We ran HSE06 on r2SCAN geometries on an O atom (bonded to 1 In, 1 Ga and 1 Zn; 2.87 Å from the defect) at an O vacancy holding one H (charge -1; as H on metal; the missing O was bonded to 2 In and 1 Ga; nearest metals In at 1.9 Å, Ga at 1.9 Å, In at 2.1 Å, Zn at 3.9 Å and Zn at 3.9 Å) in amorphous InGaZnO4 of low density (5.53 g/cm³) (remark: such values missed their lab check; a learned potential made the glass; metals trap two of the electrons, and in HSE06 such forms are almost never as stable as charge +1) and found that its ¹⁷O quadrupole coupling constant (C_Q) is 5.49 MHz.

We ran HSE06 on r2SCAN geometries on an O atom (bonded to 3 In; 3.27 Å from the defect) at interstitial H (charge -1; as H on metal; nearest metals In at 1.8 Å, Ga at 2.4 Å, In at 2.6 Å, In at 3.2 Å and Zn at 3.4 Å) in amorphous InGaZnO_x (In/Ga/Zn molar ratio 2/1/1) (remark: such values missed their lab check; a learned potential made the glass; usually not the lowest form at this charge; includes a lasting rearrangement of the glass) and found that its ¹⁷O quadrupole coupling constant (C_Q) is -4.59 MHz.

When an O atom (bonded to 2 In and 1 Ga; 2.93 Å from the defect) at an O vacancy (charge 0; the missing O was bonded to 3 In and 1 Ga; nearest metals Ga at 1.7 Å, In at 2.0 Å, In at 2.5 Å, In at 2.7 Å and In at 3.2 Å) in a-InGaO (In:Ga = 1:1) is calculated with HSE06 on r2SCAN geometries (remark: such values missed their lab check; a learned potential made the glass; it may ionize in a larger cell), the ¹⁷O quadrupole coupling constant (C_Q) is 5.59 MHz.

When an O atom (bonded to 1 In, 1 Ga and 2 Zn; 3.05 Å from the defect) at interstitial H (charge -1; as a hydroxyl; nearest metals Zn at 2.4 Å, Zn at 2.5 Å, In at 2.6 Å, In at 2.6 Å and In at 2.7 Å) in amorphous InGaZnO_x (In/Ga/Zn molar ratio 2/1/3) is calculated with LAK on r2SCAN geometries (remark: such values missed their lab check; a learned potential made the glass; metals trap two of the electrons, and in HSE06 such forms are almost never as stable as charge +1; includes a lasting rearrangement of the glass), the ¹⁷O quadrupole coupling constant (C_Q) is 3.16 MHz.